[r²SCAN] Ti2CBi (space group P63/mmc): average partial charge on titanium by Bader partitioning = 1.47 e, average partial charge on carbon by Bader partitioning = -2.16 e, average partial charge on bismuth by Bader partitioning = -0.79 e
[r²SCAN] L12 Ni3Ge: CIELAB lightness = 86, a* = 0.00, CIELAB b* (+ yellow, − blue) = 8, CIE 1976 a,b chroma = 8
[r²SCAN] YNi9Cu2 (space group P4/mbm): volume = 12.2 Å^3/atom
[r2SCAN+rVV10] trigonal Ac2GeCl2 (space group P-3m1, no. 164): energy separation ΔE to the next valence band = 0.00 eV